According to CHGNet 0.3.0 (machine-learned potential), CHf4N3 [No. 12] ((001) in-plane biaxial strain of +3%, no out-of-plane cell relaxation) has an energy relative to the unstrained cell of 33.15 meV/atom and a mean in-plane stress, positive in tension of 13.57 GPa. According to GFN1-xTB (tight binding), 2H-tungsten diselenide (biaxial ε∥ = -0.75%, (0001) plane) has an energy relative to the unstrained cell of 1.352 meV/atom and a mean in-plane stress, positive in tension of -1.525 GPa. According to PBEsol, HfSe8Sn2Zr [No. 5] (biaxial ε∥ = -3%, (010) plane) has an energy relative to the unstrained cell of 2.526 meV/atom and a mean in-plane stress, positive in tension of -0.428 GPa. According to r²SCAN, ordered Ge0.75Si0.25 [No. 12] (under uniaxial strain of +3% in the [001] direction, other dimensions fixed) has an energy relative to the unstrained cell of 9.703 meV/atom and a uniaxial stress, positive in tension of 4.573 GPa. According to LAK, GaInPSb [No. 160] (uniaxial [0001] strain of +1.6%) has an energy relative to the unstrained cell of 2.339 meV/atom and a uniaxial stress, positive in tension of 1.663 GPa. According to Stillinger-Weber (force field), hexagonal cadmium telluride (biaxial ε∥ = +2%, (0001) plane) has an energy relative to the unstrained cell of 4.780 meV/atom and a mean in-plane stress, positive in tension of 1.091 GPa. According to PET-OMat-S (machine-learned potential), O5TaV [No. 31] (biaxial ε∥ = -1.5%, (100) plane) has an energy relative to the unstrained cell of 4.846 meV/atom and a mean in-plane stress, positive in tension of -4.042 GPa. According to GFN1-xTB (tight binding), Ge4PbSi4Sn3 [No. 8] (uniaxial [010] strain of +1%) has an energy relative to the unstrained cell of 0.627 meV/atom and a uniaxial stress, positive in tension of 0.670 GPa. At the GFN1-xTB (tight binding) level, AlAs3Ga3Sb [No. 8] (+5.4% [010]/[100] shear strain) shows an energy relative to the unstrained cell of 4.563 meV/atom and a shear stress of 1.106 GPa. At the PBE level, double perovskite MgO6Pb2Te [No. 225] (biaxial ε∥ = -0.5%, (001) plane) shows an energy relative to the unstrained cell of 0.529 meV/atom and a mean in-plane stress, positive in tension of -1.063 GPa. At the GFN1-xTB (tight binding) level, w-boron nitride [No. 186] (biaxial ε∥ = +2%, (0001) plane) shows an energy relative to the unstrained cell of 14.90 meV/atom and a mean in-plane stress, positive in tension of 19.37 GPa. At the PET-OMat-S (machine-learned potential) level, BNb4PTe2 [No. 164] (biaxial ε∥ = -0.75%, (0001) plane) shows an energy relative to the unstrained cell of 1.205 meV/atom and a mean in-plane stress, positive in tension of -1.364 GPa. According to EAM (force field), Ti2W5 [Fmmm] (-1% uniaxial strain along [100]) has an energy relative to the unstrained cell of 1.482 meV/atom and a uniaxial stress, positive in tension of -2.898 GPa. According to PET-MAD-S 1.6 (machine-learned potential), Ge2IrPt3Si2 [No. 6] (biaxial ε∥ = -1.5%, (010) plane) has an energy relative to the unstrained cell of 5.228 meV/atom and a mean in-plane stress, positive in tension of -3.485 GPa. According to PBE, tetragonal germania (biaxial ε∥ = -2%, (001) plane) has an energy relative to the unstrained cell of 8.608 meV/atom and a mean in-plane stress, positive in tension of -6.977 GPa. At the LDA level, Hf2ZrNbO8 [Pmm2] (+2.4% biaxial strain in the (010) plane) shows an energy relative to the unstrained cell of 12.04 meV/atom and a mean in-plane stress, positive in tension of 7.488 GPa. At the MACE-MPA-0 (machine-learned potential) level, N3TiVZr [No. 156] (biaxial ε∥ = -2%, (11-20) plane) shows an energy relative to the unstrained cell of 11.35 meV/atom and a mean in-plane stress, positive in tension of -9.391 GPa. According to PBEsol, CdHgTe4Zn2 [No. 160] ((0001) in-plane biaxial strain of +2.25%, no out-of-plane cell relaxation) has an energy relative to the unstrained cell of 9.144 meV/atom and a mean in-plane stress, positive in tension of 2.094 GPa. At the GFN1-xTB (tight binding) level, As2In7N2P3 [No. 8] (biaxial ε∥ = -0.5%, (010) plane) shows an energy relative to the unstrained cell of 0.330 meV/atom and a mean in-plane stress, positive in tension of -0.465 GPa. According to PBE+D3(BJ), Cu2S2Se2W [No. 42] (under uniaxial strain of +1.6% in the [010] direction, other dimensions fixed) has an energy relative to the unstrained cell of 1.242 meV/atom and a uniaxial stress, positive in tension of 1.266 GPa. According to PET-OMAD-S (machine-learned potential), sodium carbide [No. 142] (biaxial ε∥ = +2.25%, (001) plane) has an energy relative to the unstrained cell of 3.504 meV/atom and a mean in-plane stress, positive in tension of 1.387 GPa. According to PBEsol, YCo3 [R-3m] (-2.4% biaxial strain in the (0001) plane) (remark: doubtful) has an energy relative to the unstrained cell of 11.71 meV/atom. According to PET-OMat-S (machine-learned potential), tetragonal SRO [No. 140] (biaxial ε∥ = +2.25%, (001) plane) has an energy relative to the unstrained cell of 8.781 meV/atom and a mean in-plane stress, positive in tension of 4.694 GPa. According to CHGNet 0.3.0+D3(BJ) (machine-learned potential), ordered Sn0.75Ge0.25O2 [No. 12] (biaxial ε∥ = +3%, (001) plane) has an energy relative to the unstrained cell of 10.58 meV/atom and a mean in-plane stress, positive in tension of 4.969 GPa.